First-principles data

Compound, Symmetry, Case, Theory, Remark, Result
Tl₂HSBr, -, "thin (100)-oriented layer, approximately 12 Å thick, indexed in the unit cell of the ordered structure", DFT (LDA), -, ionization potential 5.11 eV
ZnInNO, Pca2₁, "neutral point defect V_{In}, 32 atoms per supercell", DD-RSH-CAM, -, computed widest gap near the Fermi level 1.988 eV; computed gap between filled and empty levels 1.988 eV; net spin moment of the cell 3 μB; largest spin moment on one atom 0.750 μB
ordered Mg₀.₂Hg₀.₈Te, R3m, -, DFT (r2SCAN), -, computed band gap 0.00 eV
L12 TiAl3, Pm-3m, "Hg substituting for Al, 1 in 24", rVV10, -, density of states within about 0.4 eV of the Fermi level 0.549 states/eV per atom
Co₂CuAl₃, P4/mmm, "point defect Ni_{Cu}, 1 of 4 replaced", DFT (r2SCAN), -, density of states within about 0.4 eV of the Fermi level 0.391 states/eV per atom
Na₂H₄NiSe₂O₁₀, P-1, "point defect Cl_{O} (site 4 of 5), 1 of 20 replaced", PBEsol+DMFT, -, largest lasting moment of a d shell in the paramagnet 1.886 μB; largest instantaneous moment of a d shell 1.917 μB
YPdBi₂, P4/nmm, "(100) face, d_slab = 4.6 Å", BLYP, -, work function 3.79 eV
MnNi₃Ga₂, P-3m1, "(10-10) face, d_slab = 10.5 Å", vdW-DF2, -, magnetic moment 0.62 μB/atom
PbTi2O5, Pmmn, "(100) surface, 7.4 Å film", DFT (r2SCAN), -, electron affinity 2.92 eV
CaMg₅P₄, P-3m1, "(11-20) face, d_slab = 6.3 Å", HSE12s, -, electron affinity 3.37 eV
K2Po, Fm-3m, "(111) surface, 14.3 Å film", PET-MAD-S 1.6 (machine-learned potential), -, surface energy 0.18 J/m2
ordered In₀.₅Al₀.₅As₀.₅Sb₀.₅, R3m, "(11-20) face, d_slab = 6.5 Å", hybrid DFT (HSE06), -, computed band gap 0.78 eV
YAgSe2, P-3m1, "(11-20) surface, 8.0 Å film", HISS, -, electron affinity 3.42 eV
NiCu₂In, P4/mmm, "point defect Cd_{In}, 1 of 8 replaced", DFT-PBEsol, -, density of states within about 0.4 eV of the Fermi level 0.439 states/eV per atom
Ti3Mo, Fm-3m, -, revTPSS, -, magnetic moment 0.57 μB/atom
Pd3Ag, P63/mmc, "(0001) surface, 6.9 Å film", hybrid DFT (HSE06), -, computed band gap 0.00 eV
MgNb₂S₄, Pnnm, "(001) face, d_slab = 6.7 Å", hybrid DFT (HSE06), -, electron affinity 3.88 eV
Al2NP, Cm, "(010) surface, 5.2 Å film", HISS, -, electron affinity 3.98 eV
Mg₂ZnSn₅O₈, Pmm2, -, hybrid DFT (HSE06), -, computed band gap 1.69 eV
Ti₃C, Immm, "(100) face, d_slab = 9.1 Å", DFT-PBEsol, -, work function 3.24 eV
ordered RhNiAs₀.₅P₀.₅, P4mm, "point defect Bi_{As}, 1 of 4 replaced", MS1, -, density of states within about 0.4 eV of the Fermi level 0.233 states/eV per atom
Ba₂Zr₃O₈, C2/m, -, MACE-MPA-0+D3(BJ) (machine-learned potential), -, volume 16.9 Å³/atom
In2Al6P5As3, P3m1, -, DFT (r2SCAN), -, lattice constant a 3.987 Å; lattice constant c 26.32 Å
CaIrNiP2, I-4m2, "(100) surface, 7.9 Å film", DFT (LDA), doubtful: it includes the strain energy of another functional's geometry, surface energy 1.27 J/m2
SrFe₂PAs, I4mm, "point defect Sn_{As}, 1 of 5 replaced", DFT (LDA), doubtful: it includes the strain energy of another functional's geometry, substitution energy 1.64 eV
ZrNiGe, P6₃mc, "(10-10) face, d_slab = 10.6 Å", r2SCAN+rVV10, -, density of states within about 0.2 eV of the Fermi level 0.623 states/eV per atom
Ba₃Au₂Ge₄, C2/m, -, DFT-PBEsol, -, elastic Debye temperature 217.9 K
Sc₅C, R-3m, "(11-20) face, d_slab = 9.8 Å", hybrid DFT (HSE06), -, work function 3.07 eV
BiAsS₃, Pnma, "(010) face, d_slab = 3.8 Å", DFT (r2SCAN), -, electron affinity 3.33 eV
TiTaZnC, R3m, "(11-20) surface, 4.6 Å film", HISS+SOC, doubtful: it includes the strain energy of another functional's geometry, surface energy 2.68 J/m2
BeCu₂SiS₄, I-42m, "point defect Pb_{Cu}, 1 of 10 replaced", DFT-PBEsol, doubtful, net spin moment of the cell 0.141 μB; largest spin moment on one atom 0.010 μB
Ba₃Lu₂O₆, I4/mmm, "(101) face, d_slab = 12.6 Å", EV93, -, ionization potential 3.60 eV